DFT results

When the reaction Hf* + 4 F* + 2 H2(g) → Hf vacancy + HfH2F2(g) + 2 HF(g) at a top Hf atom (originally bonded to 6 F) on amorphous HfOF2 (lateral cell area of 1.39 nm²) is calculated with rev-vdW-DF2//r²SCAN+rVV10 (remark: r2SCAN+rVV10 missed its lab check on which materials etch; one site of one small amorphous model), the overall reaction energy per atom removed is 6.63 eV.
We ran r²SCAN+rVV10 on a surface Hf atom (bonded to 4 F and 4 O; 2.2 Å below the adsorbate-free surface's top heavy atom) beside intact adsorbed ZnEt2 on fluorinated m-HfO2(-111) at a coverage of 18.3 F atoms nm⁻² (adsorbate coverage of 0.76 per nm²) (remark: the surface is metastable, as it has a lower form; a bond of the surface opens) and found that its shortest bond length Hf-F is 1.89 Å, its longest bond length Hf-F is 2.24 Å, its shortest bond length Hf-O is 2.10 Å and its longest bond length Hf-O is 2.38 Å.
When a W atom (in F4H3N2W; bonded to 4 F and 2 N, and to O of the surface) of the adsorbed product of the step O-WF5* + N2H4 → O-WF4(NHNH2)* + HF (earlier: WF6 binds at O-H and loses F as HF) on low-cristobalite SiO2 (101) facet terminated by single silanols at 4.9/nm² (adsorbate coverage of 0.61 per nm²) is calculated with HSE06 ΔSCF on r²SCAN+rVV10 geometries (remark: not checked against measurements; the product may have lower forms; less sure, as electrons probably drifted into a level that the hole pulls down; less sure for a transition metal in a compound), the core-level W 4f7/2 binding-energy shift (relative to W bonded to 6 F in gaseous WF6) is -3.47 eV.
We ran ωB97X-D3(BJ) on the vapor-phase exchange reaction of Si(CH3)3(N(CH3)2) with SiCl(CH3)3 producing SiCl(CH3)2(N(CH3)2) and Si(CH3)4 and found that its reaction entropy at 298 K and 1 bar is -15.8 J/(mol K) and its zero-point contribution to the reaction enthalpy is 1.3 kJ/mol.
We ran rev-vdW-DF2 on SiH2Cl adsorbed on Si-terminated tetragonal WSi2(112) precovered with 4.0 N(CH3)2 per nm² (1.24 nm² cell) and found that its net Bader charge on the adsorbate is -0.18 e, its work function change on adsorption is 0.39 eV and its highest harmonic wavenumber of the adsorbate is 2201 cm-1.
When an O atom (bonded to 2 In and 2 Ga at 1.89 to 2.47 Å) in amorphous In-Ga-Zn oxide (In:Ga:Zn = 3:2:1) (defect-free, quenched sample 8) is calculated with r²SCAN with semicore states (remark: such values missed their lab check; a learned potential made the glass), the quadrupole coupling C_Q of ¹⁷O is 3.97 MHz.
When an ordered monolayer of the carboxylic acid C7H5F9O2 (R-COOH → RCOO* + ½ H2, R = 1H,1H,2H,2H-perfluorohexyl) on bare TiN(100) is calculated with optB88-vdW on rev-vdW-DF2 geometries (remark: not checked against measurements; a small difference, which magnifies errors), the reaction energy per added molecule (on going from 2.80 to 3.20 per nm², negative if favourable) is -3.6 eV and the reaction energy per added molecule (on going from 3.20 to 3.74 per nm², negative if favourable) is -3.1 eV.
We ran rev-vdW-DF2//r²SCAN+rVV10 on the removal of one surface atom as Au(g) on initially bare Au(111), after adsorbing 3.4 F per nm² (0.87 nm² cell) (remark: not checked against measurements; an upper bound) and found that its removal energy (at the easiest site found, with any ligands taken from the surface) is 3.64 eV.
When Si–Si oxidation in SiF3–SiH(SiH3)2 (Si cluster model) by CH3COOOH(aq) (reactants plus 3 explicit H2O, etchant conc. 1 M, multistep oxidative route) is calculated with ωB97M-V/SMD//B3LYP-D4 (remark: this method missed its lab check), the electronic energy of the reactant complex relative to the separated reactants is -32.9 kJ/mol, the electronic energy of the first transition state relative to the separated reactants (Si-O forms and H transfer) is -24.9 kJ/mol, the electronic energy of the intermediate relative to the separated reactants (adduct) is -39.7 kJ/mol, the electronic energy of the second transition state relative to the separated reactants (2 Si-O bonds form, Si-Si breaks and O-O breaks) is -11.6 kJ/mol and the electronic energy of the product complex relative to the separated reactants is -575.0 kJ/mol.
When an adatom of Pt on free-standing monolayer GaS is calculated with rev-vdW-DF2 (remark: an unsure charge correction; such values missed their lab check), the transition level above valence band (-1/-2) is 2.82 eV, the transition level below conduction band (-1/-2) is -0.39 eV and the transition level relative to the vacuum level (-1/-2) is -3.63 eV.
When an O atom (bonded to 1 In and 2 Ga; 2.70 Å from the defect) at an O vacancy holding one H (charge +1; as H on metal; the missing O was bonded to 3 Ga and 1 Zn; nearest metals Ga at 1.8 Å, Ga at 2.0 Å, Ga at 2.4 Å, Zn at 2.6 Å and Ga at 3.6 Å) in amorphous InGaZnO_x (In/Ga/Zn molar ratio 1/4/1) is calculated with r²SCAN (remark: not checked against measurements; a learned potential made the glass; without the cell's charged background, about 0.2 eV higher per unit of positive charge; with the core hole its sign may differ), the initial-state O 1s binding-energy shift (relative to its element's mean in the defect-free film) is 0.10 eV and the initial-state O 1s binding-energy shift (relative to the same atom without the defect) is 0.21 eV.
We ran r²SCAN on a Ga atom (bonded to 4 O; 2.76 Å from the defect) at an O vacancy (charge +2; the missing O was bonded to 3 Ga; nearest metals Ga at 2.2 Å, Ga at 2.2 Å, Ga at 2.8 Å, Ga at 2.9 Å and Ga at 3.5 Å) in non-crystalline In-Ga oxide of metal composition In:Ga = 1:1 (remark: not checked against measurements; a learned potential made the glass; without the cell's charged background, about 0.2 eV higher per unit of positive charge; with the core hole its sign may differ) and found that its initial-state Ga 1s binding-energy shift (relative to its element's mean in the defect-free film) is 0.40 eV and its initial-state Ga 1s binding-energy shift (relative to the same atom without the defect) is 0.22 eV.